DFT results

Task: estimate the PBEsol result for a thin film exposing the (11-20) face of In4NP3 (film thickness ~10 Å).
Answer: unit-cell parameter a 6.930 Å, cell length b 13.14 Å, mean distance to the closest neighbouring atom 2.366 Å and distance between the outermost atomic planes 8.822 Å

Q: What does r²SCAN+D3(BJ)-ATM give for the (110) surface plane of monoclinic VNbO4 (C2/m) (thickness t = 11.0 Å) (remark: doubtful: it includes the strain energy of another functional's geometry)?
A: The surface energy σ is 1.0 J/m².